First-principles data

According to r2SCAN, Fr<sub>3</sub>Pb<sub>2</sub>F<sub>7</sub> (space group I4/mmm) has a nearest neighbours (Pb–F) of 2.40 Å and a nearest neighbours (Fr–F) of 2.96 Å.
At the r2SCAN level, Cu<sub>3</sub>MnSe<sub>4</sub> (space group I-42m) shows a resistivity times mean free path along worst axis of 16.6 ×10⁻¹⁶ Ω m² and a spin polarisation of current of 97 %.
At the r2SCAN+rVV10 level, Pt2SnBi3 (space group Pm) shows a states at the Fermi level of 0.28 per eV per atom.
According to r2SCAN, NaB<sub>3</sub>SeO<sub>7</sub> (space group P2<sub>1</sub>/c) has a hole mass (at 5° from the normal to the ab plane) of 2.3 m_e and a hole mass (at 5° from a) of 13 m_e.